MnCo2CuN [P4/mmm]; optPBE-vdW; electronic density of states near the Fermi level (within about 0.2 eV): 0.991 states/eV per atom; spin polarization near the Fermi level: -12.85 %; largest on-site spin moment: 2.828 μ_B
orthorhombic C4 N6 [Cmce]; HSE06+D3(BJ) (remark: without LO-TO splitting); highest phonon wavenumber at q = 0 (without LO–TO splitting): 2400 cm⁻¹
tetragonal Mo3 Ru1 W2 [P4/mmm], fixed Ta3W2Ru cell; TPSS; calculated VBM–CBM gap: 0.00 eV
Nb3W4Mo [P4/mmm]; r2SCAN; V/N: 16.5 Å^3/atom
orthorhombic Hf1 O1 V2 [Cmmm]; AM05; electronic density of states near the Fermi level (within about 0.2 eV): 1.095 states/eV per atom; average electron speed at the Fermi level: 2.058 10⁵ m/s; largest on-site spin moment: 0.000 μ_B
orthorhombic C4 Cs3 N4 Rb1 [Fmm2]; N12; electron effective mass m*: 1.09 m_e
tetragonal In1 Rb1 Te2 [I4/mcm]; AK13; calculated VBM–CBM gap: 1.75 eV
tetragonal ordered Mg0.5Cd0.5S [P-4m2]; r²SCAN+D4; total (electronic + ionic) dielectric constant: 7.4
CsRbNiO2 [Cmcm]; PBEsol+U; net spin moment: 0.40 Bohr magnetons per atom
tetragonal yttrium oxytelluride [I4/mmm], -0.8% biaxial strain parallel to (110); PBEsol (remark: doubtful); c-axis lattice thermal conductivity at 300 K: 2.708 W m-1 K-1
zinc-blende Si0.5Ge0.5, +0.5% biaxial strain parallel to (111); PBEsol; V/N: 21.4 Å^3/atom
rhombohedral Fe3 V1 Zr2 [R-3m]; PET-OMat-S (machine-learned potential); E_form: -0.25 eV per atom